Calculated properties

Within DFT-HSE06, the neutral V<sub>Hf</sub> defect (site 2 of 2) in titanium hafnium niobium oxide TiHf<sub>2</sub>NbO<sub>8</sub> (P1) (36-site supercell) is found to have a M<sub>tot</sub> per cell of 1 μB and a largest local magnetic moment (spin contribution) of 0.653 μB.